- Ag2ScGaSSe3 (P1, #1): DFT-r2SCAN longest distance from Ag to its first shell of neighbours 2.704 Å